Computed values

Formula  Symmetry  Method  Remark  Result
MnTa2Se6  C2/m  r²SCAN+rVV10  -  elastic modulus c11 47.1 GPa; elastic modulus c12 13.8 GPa; elastic modulus c13 30.6 GPa; elastic modulus c22 116 GPa; elastic modulus c23 19.6 GPa; elastic modulus c33 77.3 GPa
C4H8Br2O2Zn  #14  r²SCAN+rVV10  -  elastic modulus c46 0.8 GPa
Y8GeTe4Se3  #166  r²SCAN+rVV10  -  elastic modulus c11 126 GPa; elastic modulus c12 37.2 GPa; elastic modulus c13 53.5 GPa; elastic modulus c33 114 GPa; elastic modulus c44 59.5 GPa; elastic modulus c14 -24.0 GPa
RbAu(IO3)4  #5  DFT (r2SCAN)  -  elastic modulus c46 -1.4 GPa
Ba3Sr2Pd2  C2/m  DFT (r2SCAN)  -  elastic modulus c46 -1.8 GPa
W4Al11  #2  DFT (r2SCAN)  -  elastic modulus c45 23.8 GPa; elastic modulus c46 -16.6 GPa; elastic modulus c56 1.0 GPa
Sc6MoO12  #148  DFT (r2SCAN)  -  elastic modulus c15 15.9 GPa
La3Pt2AuIn3  P-62m  DFT (r2SCAN)  -  elastic modulus c11 128 GPa; elastic modulus c12 55.4 GPa; elastic modulus c13 77.7 GPa; elastic modulus c33 121 GPa; elastic modulus c44 46.0 GPa
C13H9N5O2  P-1  r²SCAN+rVV10  -  elastic modulus c45 0.5 GPa; elastic modulus c46 -0.5 GPa; elastic modulus c56 -1.7 GPa
HIO3  P212121  r²SCAN+rVV10  -  elastic modulus c11 42.2 GPa; elastic modulus c12 22.8 GPa; elastic modulus c13 13.3 GPa; elastic modulus c22 73.7 GPa; elastic modulus c23 11.8 GPa; elastic modulus c33 57.1 GPa
GdFeB4  #55  DFT (r2SCAN)  -  elastic modulus c44 164 GPa; elastic modulus c55 169 GPa; elastic modulus c66 216 GPa
La2AuGaSe5  Cmc21  r²SCAN+rVV10  -  elastic modulus c11 127 GPa; elastic modulus c12 48.1 GPa; elastic modulus c13 47.0 GPa; elastic modulus c22 60.9 GPa; elastic modulus c23 35.9 GPa; elastic modulus c33 90.6 GPa
Mo2NCl7  P-1  r²SCAN+U+rVV10  -  elastic modulus c24 1.5 GPa; elastic modulus c25 -1.2 GPa; elastic modulus c26 7.9 GPa; elastic modulus c34 -1.7 GPa; elastic modulus c35 0.4 GPa; elastic modulus c36 0.5 GPa
SrHf(PO4)2  #147  DFT (r2SCAN)  -  elastic modulus c11 77.9 GPa; elastic modulus c12 -12.1 GPa; elastic modulus c13 41.2 GPa; elastic modulus c33 91.7 GPa; elastic modulus c44 48.4 GPa; elastic modulus c14 15.2 GPa
NaTm(SO4)2  #11  DFT (r2SCAN)  -  elastic modulus c44 20.1 GPa; elastic modulus c55 34.1 GPa; elastic modulus c66 19.7 GPa; elastic modulus c15 -0.4 GPa; elastic modulus c25 4.8 GPa; elastic modulus c35 8.4 GPa
Hf2Ni2InSb  #122  DFT (r2SCAN)  -  elastic modulus c11 259 GPa; elastic modulus c12 74.5 GPa; elastic modulus c13 75.2 GPa; elastic modulus c33 255 GPa; elastic modulus c44 77.3 GPa; elastic modulus c66 77.5 GPa
Ni6InBi  #123  DFT (r2SCAN)  -  elastic modulus c11 239 GPa; elastic modulus c12 134 GPa; elastic modulus c13 135 GPa; elastic modulus c33 233 GPa; elastic modulus c44 89.2 GPa; elastic modulus c66 89.3 GPa
KMnF4·H2O  C2/c  r²SCAN+U  -  elastic modulus c44 5.5 GPa; elastic modulus c55 18.4 GPa; elastic modulus c66 15.8 GPa; elastic modulus c15 17.1 GPa; elastic modulus c25 1.4 GPa; elastic modulus c35 9.0 GPa
AgCoCr4Se8  #216  DFT (r2SCAN)  -  elastic modulus c11 101 GPa; elastic modulus c12 60.0 GPa; elastic modulus c44 24.3 GPa
Ba2NiRh2  Immm  DFT (r2SCAN)  -  elastic modulus c44 13.4 GPa; elastic modulus c55 13.9 GPa; elastic modulus c66 27.3 GPa
BaTiGeO5  C2/c  DFT (r2SCAN)  elastically unstable  elastic modulus c46 17.1 GPa
C4H12CuN10O2  #14  r²SCAN+rVV10  -  elastic modulus c46 -6.4 GPa
KCN  R3m  DFT (r2SCAN)  -  elastic modulus c11 26.1 GPa; elastic modulus c12 14.9 GPa; elastic modulus c13 12.3 GPa; elastic modulus c33 64.5 GPa; elastic modulus c44 4.7 GPa; elastic modulus c14 0.5 GPa
La3SnTe2  #71  r²SCAN+rVV10  -  elastic modulus c44 17.6 GPa; elastic modulus c55 62.5 GPa; elastic modulus c66 18.4 GPa